Computed values

tetragonal LiYTe2 (I4_1/amd, no. 141); DFT (PBEsol); ΔEf: -1.3 eV per atom
tetragonal InGa2P2As (I-4m2, no. 119), at p = 1.5 GPa; r2SCAN meta-GGA; a-axis lattice constant: 3.977 angstrom; c lattice constant: 17.00 angstrom; crystallographic density Dx: 4.834 g/cc; average nearest-neighbor distance: 2.408 angstrom; shortest In–neighbor distance in the first coordination shell: 2.517 angstrom; longest In–X distance (X = first-shell neighbor): 2.517 angstrom